DFT results

## vanadium on Mo's site in free-standing monolayer MoS2 (2H) under 2% biaxial compression
rev-vdW-DF2 results
remark: not checked against measurements
charge-neutral formation energy with respect to bcc vanadium and bcc molybdenum: 0.27 eV

## Ge(100) slab with Br surface coverage of 12.5 atoms per square nanometre, built from the bare p(2×2) surface with buckled dimers, in-plane supercell area: 1.28 nm2
RPBE//r²SCAN+rVV10 results
remark: a rebuilt layer, which a real surface needn't reach; r2SCAN+rVV10 missed its lab check on level shifts
modification-induced vacuum level shift, measured against the potential deep inside the slab: 1.27 eV

## amorphous Si3N4 surface with 4.3 NH2 nm⁻² and 4.3 NH nm⁻², reaction WCl5 → WCl5* (in which the surface's Si-N bond parts), 1.16 nm² periodic slab model
r²SCAN+rVV10 results
remark: one patch of a glass that a learned potential made; the slab has a lower form
Bader atomic charge of the Si atom taking part in the reaction, at the transition state: 3.07 e
Bader atomic charge of the N atom taking part in the reaction, at the transition state: -1.72 e
Bader atomic charge of the W atom taking part in the reaction, at the transition state: 2.34 e
Bader atomic charge of the Cl atom taking part in the reaction, at the transition state: -0.67 e

## gas-phase reaction SiCl(CH3)3 + SiH3OH → Si(CH3)3(OSiH3) + HCl, second reactant: a molecular model of a lone silanol, in its smallest model; surface modeled: silica
PW6B95-D3(BJ)//ωB97X-D3(BJ) results
remark: not checked against measurements
enthalpy change of the reaction at 298 K: -11.6 kJ mol⁻¹

## hydroxylated (101) surface of α-cristobalite SiO2, 4.9 OH nm⁻², all single silanols, reaction O-SiMe3* + SiH(NMe2)3 → O-SiH(NMe2)2* + SiMe3(NMe2) (inhibitor's displacement; following O-H* + SiMe3(NMe2) → O-SiMe3* + HNMe2; the grafted Si is bonded to one O of the surface), 1.63 nm² simulation cell
r²SCAN+rVV10 results
remark: not checked against measurements
adsorption energy prior to reaction, negative for binding: -1.04 eV
reaction energy from separated reactants to separated products: -0.01 eV
E_rxn at the most stable site found (separated products vs. separated reactants): -0.19 eV
E(adsorbed products) − E(separated reactants), before desorption: -0.53 eV
desorption energy of the gaseous product: 0.52 eV

## SiHI2 on the mixed cobalt/silicon-terminated CoSi (100) surface
r²SCAN+rVV10//rev-vdW-DF2 results
remark: the same calculation in rev-vdW-DF2 missed its lab check; the slab's lower magnetic state isn't used
E_f [HI(g)/SiH4(g)/H2(g) reference]: -4.13 eV

## wurtzite AlN (P63mc), N on Al's site, charge +3, spin 1/2, about Cs symmetry, nucleus: Al with 4 N at 1.88 to 1.91 Å, 3.37 Å from the atom with the most spin
HSE06 results
remark: the isotropic part lacks core polarization
²⁷Al principal hyperfine constant Aii (smallest in magnitude): 0.06 MHz
intermediate-magnitude principal value of the ²⁷Al hyperfine tensor: 0.15 MHz
aluminum-27 A-tensor principal value with the largest magnitude: 1.90 MHz

## a-InGaZnO4 (6.9 OH/nm²), N atom (bonded to 2 C and Hf, and to Ga of the surface) of intact adsorbed Hf(NMe2)4, adsorbate coverage of 0.86 per nm²
r²SCAN ΔSCF on r²SCAN+rVV10 geometries results
remark: its lab check passed, but had no case like this; one small patch, and a learned potential made the glass; the surface is metastable, as it has a lower form
N 1s binding energy (referenced to the vacuum level of the adsorbate-free surface, calibrated to one measured line): 403.41 eV

## 4H-silicon carbide, complex of a Cl substitutional on C and the O interstitial, 4H polytype, charge 0, spin 1/2, on the quasi-cubic site of C, about Cs symmetry, nucleus: Cl with 2 Si at 2.10 to 2.21 Å and 1 O at 2.29 Å, part of the defect, 2.21 Å from the atom with the most spin
HSE06 results
remark: the isotropic part lacks core polarization; in a test radical the isotropic part was over 25% off the all-electron value
³⁵Cl isotropic hyperfine coupling constant: 78.9 MHz
anisotropic ³⁵Cl hyperfine parameter b (A∥ = a + 2b): 0.59 MHz

## 2H-tungsten diselenide, B substitutional on W
DD-RSH-CAM results
remark: this method missed its lab check on levels
free-to-bound emission linewidth at room temperature (electron capture in charge state 0): 0.17 eV

## gas-phase dissociation Si(tBu)Cl3⁻ → SiCl3⁻ + tBu
ωB97M-V//ωB97X-D3(BJ) results
remark: not checked against measurements
0 K dissociation energy: 0.89 eV

## GaN (gallium nitride), complex of an As substitutional on N and a Ga vacancy, lowest formation energy configuration for each q
r²SCAN results
remark: not checked against measurements
defect relaxation volume in charge state -3 at EF = E_VBM: 13.6 Å³
ΔV_rel (q = -3, EF = EC): -3.6 Å³
rate of change of the formation energy with equibiaxial tensile strain in (001), charge -3, Fermi level at the top of the valence band: -157 meV/%
dE_f/dε for uniaxial stress ∥ [100] (ε > 0 in tension, q = -3, EF = E_VBM, min. over orientations): -73 meV/%
maximum strain derivative of the defect formation energy over orientations, uniaxial tension along [100], charge state -3, Fermi level at the VBM: -43 meV/%

## amorphous Al2O3 with 7.2 OH per nm², reaction O-H* + MoCl5 → O-MoCl4* + HCl at a full inhibitor layer of butyl(dimethylamino)dimethylsilane (bound by SiMe2(nBu)(NMe2) + H* → SiC6H15* + C2H7N; 2.7 per nm²), 1.11 nm² cell, gas at 10 Pa
transition-state theory on r²SCAN+rVV10 results
remark: not checked against measurements; a higher saddle may lie on the way; from a constrained structure, not a true saddle; one patch of a glass that a learned potential made; the slab has a lower form; with estimated vibrations
log10 of the pre-exponential factor for the reaction from the adsorbed state in s⁻¹ at 400 °C: 10.3
log10 of the first-order rate constant for reaction of the adsorbed species, in s⁻¹, at 400 °C: -12.1

## electron-attachment-induced fragmentation of vapor-phase SiH2ClI into SiH2Cl⁻ and neutral I
CCSD(T)//ωB97X-D3(BJ) results
remark: not checked against measurements
reaction threshold energy from thermochemistry at 0 K: 1.27 eV

## WSi2 (tungsten disilicide), crystal surface cut parallel to the (3 3 -2) plane, C11b structure, unreconstructed, vicinal to (110), second lowest-energy edge termination in PBEsol at midway chemical potentials, whose least coordinated atom is Si with 5 neighbours, stoichiometric
RPBE on rescaled PBEsol geometries results
remark: not checked against measurements
WF: 4.34 eV

## vacant O site at the (100)-oriented 180° domain wall in tetragonal-phase BaTiO3, a, b lattice-matched to SrTiO3, defect charge +2 e, position (0.5, 0.5, 0) in fractions of the non-polar parent unit cell, 1 defect/65 Å² of domain wall
PBEsol on r²SCAN+rVV10 geometries results
remark: not checked against measurements; the defect partly reverses its neighbours; uncorrected for its images' field, which can attract the wall
defect–wall interaction energy, with attraction counted as positive: 0.036 eV
abs(ΔE) between the two domains: 0.001 eV